First-principles data

DFT (PBE) gives TiTaNb<sub>2</sub> (space group P4mm) (in the unit cell of TiTaW<sub>2</sub>) an electronic DOS in a window of about ±0.2 eV centered on the Fermi energy of 1.554 states/eV per atom and a mean Fermi velocity ⟨v<sub>F</sub>⟩ of 4.031 10⁵ m/s.
DFT (PBEsol) predicts that MoP (space group P-6m2) (uniaxial ε_[11-20] = -1.5%, ε<sub>⊥</sub> = 0) has an electronic DOS in a window of about ±0.2 eV centered on the Fermi energy of 0.369 states/eV per atom, a mean Fermi velocity ⟨v<sub>F</sub>⟩ of 6.508 10⁵ m/s, an intraband plasma frequency ω<sub>p</sub> (isotropic average) of 5.654 eV, a direction-averaged ρλ of 10.94 10⁻¹⁶ Ω m², a strain-induced change in total energy of 3.656 meV/atom and a σ (uniaxial, tension positive) of -5.718 GPa.
PBE+SOC gives hcp Hf (space group P6<sub>3</sub>/mmc) an electronic DOS in a window of about ±0.2 eV centered on the Fermi energy of 0.799 states/eV per atom and a mean Fermi velocity ⟨v<sub>F</sub>⟩ of 3.768 10⁵ m/s.
DFT (PBEsol) predicts that RuCu (space group P-6m2) has an electronic DOS in a window of about ±0.2 eV centered on the Fermi energy of 1.208 states/eV per atom, a mean Fermi velocity ⟨v<sub>F</sub>⟩ of 3.630 10⁵ m/s, an intraband plasma frequency ω<sub>p</sub> (isotropic average) of 7.310 eV, an ab-plane unscreened plasma frequency of 7.917 eV, a Drude ħω_p (c-axis component) of 5.913 eV and a direction-averaged ρλ of 4.600 10⁻¹⁶ Ω m².
AM05 predicts that alpha-Ti (space group P6<sub>3</sub>/mmc) (1.5 GPa) has an electronic DOS in a window of about ±0.2 eV centered on the Fermi energy of 1.044 states/eV per atom and a mean Fermi velocity ⟨v<sub>F</sub>⟩ of 2.642 10⁵ m/s.
TPSS gives Heusler HfPd2Al (space group Fm-3m) an electronic DOS in a window of about ±0.2 eV centered on the Fermi energy of 0.586 states/eV per atom and a mean Fermi velocity ⟨v<sub>F</sub>⟩ of 4.665 10⁵ m/s.
DFT (r2SCAN) predicts that ScIrSi<sub>3</sub> (space group I4mm) has an electronic DOS in a window of about ±0.2 eV centered on the Fermi energy of 0.273 states/eV per atom, a Voigt–Reuss–Hill shear modulus of 45.64 GPa, a Young's modulus (Voigt–Reuss–Hill average) of 123.4 GPa, an elastic constant C<sub>11</sub> of 187.8 GPa, an elastic constant C<sub>12</sub> of 93.17 GPa and an elastic constant C<sub>13</sub> of 111.8 GPa.
DFT (PBEsol) gives TiTa<sub>2</sub>N<sub>3</sub> (space group P-6m2) an electronic DOS in a window of about ±0.2 eV centered on the Fermi energy of 0.433 states/eV per atom, an intraband plasma frequency ω<sub>p</sub> (isotropic average) of 3.198 eV, an ab-plane unscreened plasma frequency of 3.731 eV, a Drude ħω_p (c-axis component) of 1.689 eV, a direction-averaged ρλ of 16.99 10⁻¹⁶ Ω m² and an in-plane ρλ product of 12.05 10⁻¹⁶ Ω m².